{"formula": "tetragonal potassium tin tungsten oxide K2SnWO6", "sg": "P4/mmm, tetragonal", "xc": "TPSS", "atomic volume [Å³ per atom]": 13.1}
{"formula": "monoclinic O6Pb3Se", "sg": "P21/m, monoclinic", "xc": "rev-vdW-DF2", "atomic volume [Å³ per atom]": 17.4}
{"formula": "trigonal ordered Ga0.5Al0.5N", "sg": "P3m1, trigonal", "case": "-3% isotropic strain within the (0001) plane", "xc": "PBE", "atomic volume [Å³ per atom]": 10.7}
{"formula": "monoclinic ordered In0.25Ga0.75N", "sg": "Cm, monoclinic", "case": "+0.5% isotropic strain within the (100) plane", "xc": "CHGNet 0.3.0 (machine-learned potential)", "atomic volume [Å³ per atom]": 12.8}